{"formula": "V4MoCr3", "sg": "Pmmm", "case": "cobalt substituting for chromium (14-fold site), 1 in 12", "xc": "r2SCAN meta-GGA", "density of states within about 0.4 eV of the Fermi level [states/eV per atom]": 0.833}
{"formula": "Cs2VOF5", "sg": "I4mm", "case": "(100) face, 12.4 Å film", "xc": "HSE06 hybrid DFT", "remark": "doubtful: the run may have ended in a false, metastable or unconverged electronic or spin state", "ionization energy [eV]": 9.01}
{"formula": "silver metaantimonate (AgSbO3)", "sg": "C2/m", "case": "neutral hydrogen interstitial, 30-atom cell, from the pure elements", "xc": "SCAN+rVV10", "remark": "doubtful: it includes the strain energy of another functional's geometry", "defect formation energy [eV]": 0.15}
{"formula": "Hf2VN3", "sg": "P-3m1", "xc": "SevenNet-l3i5 (machine-learned potential)", "lowest optical phonon at the zone centre (negative if imaginary) [cm⁻¹]": -56.73}
{"formula": "WMo4Ge10", "sg": "Fmmm", "case": "bismuth substituting for germanium (next to 5 Ge, 2 Mo and 3 W), 1 in 30", "xc": "optPBE-vdW", "remark": "doubtful: it includes the strain energy of another functional's geometry", "substitution energy [eV]": 2.23}
{"formula": "ZrPdSi", "sg": "Pnma", "case": "neutral silicon-on-palladium antisite defect, 24-atom cell, from the pure elements", "xc": "BEEF-vdW", "defect formation energy [eV]": 1.55}
{"formula": "Ta2Nb4CN5", "sg": "P-6m2", "case": "P substituting for N (site 1 of 3), 1 in 20", "xc": "r2SCAN meta-GGA", "density of states within about 0.4 eV of the Fermi level [states/eV per atom]": 0.291}
{"formula": "PdPtSi2S6", "sg": "Cm", "xc": "sX-LDA", "onset of strong absorption (10 per μm) [eV]": 2.984, "reflectance at 589 nm [%]": 23.00, "refractive index at 589 nm": 2.843, "extinction coefficient at 589 nm": 0.000, "refractive index at 193 nm": 2.590, "extinction coefficient at 193 nm": 1.129}
{"formula": "BaMnWO6", "sg": "P312", "case": "(11-20) surface, 5.1 Å film", "xc": "LDA+U", "electron affinity [eV]": 5.18}
{"formula": "Au2InGa2", "sg": "P63/mmc", "case": "neutral indium vacancy, 30-atom cell, from the pure elements", "xc": "PET-OMAD-S (machine-learned potential)", "defect formation energy [eV]": 1.53}
{"formula": "Zr4CoPd", "sg": "P4/mcc", "case": "(110) face, 9.1 Å film", "xc": "DFT (PBEsol)", "work function [eV]": 3.34}
{"formula": "shcherbinaite (vanadia)", "case": "magnesium substituting for vanadium, 25% Mg", "xc": "WC", "net spin moment of the cell [μB]": 1, "largest spin moment on one atom [μB]": 0.317}
{"formula": "Ba2HgSbBi", "sg": "Cmc21", "case": "(100) face, 7.4 Å film", "xc": "r2SCAN+D4+SOC", "remark": "doubtful: it includes the strain energy of another functional's geometry", "surface energy [J/m2]": 0.63}
{"formula": "InGaAl3Sb5", "sg": "Imm2", "case": "(010) face, 6.6 Å film", "xc": "DFT-LDA", "ionization energy [eV]": 4.89}
{"formula": "Mn2Rh3Ge", "sg": "Cmmm", "xc": "PET-OMat-S (machine-learned potential)", "volume [Å³/atom]": 14.2}
{"formula": "CoPd3", "sg": "I4/mmm", "case": "lithium substituting for palladium (site 2 of 2), 1 in 24", "xc": "DFT (PBEsol)", "density of states within about 0.4 eV of the Fermi level [states/eV per atom]": 1.237, "spin polarisation near the Fermi level [%]": -53.82, "net spin moment of the cell [μB]": 22.38, "largest spin moment on one atom [μB]": 2.075}